DFT results

With r²SCAN, we obtain for an O atom (bonded to 2 In and 1 Zn; 3.95 Å from the defect) at an O vacancy holding two H (charge +2; as one H on metal and a hydroxyl; the missing O was bonded to 2 Ga and 1 Zn; nearest metals Ga at 1.7 Å, Ga at 1.9 Å, In at 4.0 Å, Ga at 4.0 Å and Zn at 4.2 Å) in low-density a-InGaZnO4 (ρ = 5.24 g/cm³) (remark: not checked against measurements; a learned potential made the glass; without the cell's charged background, about 0.2 eV higher per unit of positive charge; with the core hole its sign may differ) an initial-state O 1s core-level binding energy shift relative to the O average in the defect-free film of -0.19 eV and a defect-induced initial-state shift in the O 1s binding energy of the same atom of 0.03 eV.